First-principles data

- ordered In0.75Al0.25P0.25As0.75 (space group Pm), tin-for-aluminum substitution, 1 in every 4 substituted: PBEsol theoretical gap between filled and empty levels 0.000 eV
- In2S3 (space group Fddd), (010) surface, 8.0 Å film: PBEsol theoretical smallest direct gap 0.908 eV; vs measured: bulk In2S3 (β, I41/amd): smallest direct gap 2.03 eV (300 K, optical)
- NaFeP (sodium iron phosphide) (space group P4/nmm), (101) face, d_slab = 9.8 Å: PBEsol+DMFT largest lasting moment of a d shell in the paramagnet 1.355 μB, largest instantaneous moment of a d shell 2.022 μB, mass enhancement of the quasiparticles 2.989
- Y3UBi4 (space group Pm-3m): PET-OMat-S (machine-learned potential) volume 32.1 Å³ per atom
- ZnB2C8N8 (space group P-3m1), freestanding sheet, layer count 1: SCAN+rVV10 ionization energy 10.10 eV
- Zr2VN2 (space group C2/m), (110) surface, 8.2 Å film: r²SCAN surface energy 2.72 J/m²
- Sc4InC2S (space group P-6m2), (11-20) surface, 6.7 Å film: vdW-DF3-opt1 work function 3.32 eV
- intermetallic ZnGa3Al12 (space group P4/mmm), neutral aluminum vacancy (site 1 of 5), 32-site supercell, all Δμ = 0 relative to the elemental phases: HSE06 (remark: doubtful: it includes the strain energy of another functional's geometry) formation energy 0.27 eV
- Sr6Si2SO (space group C2/m): r²SCAN elastic Debye temperature 250.9 K
- Y5CN4 (space group R-3m): r²SCAN elastic constant C33 318.1 GPa, elastic constant C44 112.6 GPa, Poisson's ratio (Hill average) 0.222, longitudinal speed of sound in a polycrystal 7.346 km/s, transverse speed of sound in a polycrystal 4.391 km/s, elastic Debye temperature 586.2 K
- intermetallic CaIn2Bi2 (space group P63/mmc): PBEsol volume 33.6 Å³ per atom
- D019 Co3Pt (space group P63/mmc): LDA density of states within about 0.4 eV of the Fermi level 0.969 states/eV per atom, spin polarisation near the Fermi level -46.54 %, largest spin moment on one atom 1.704 μB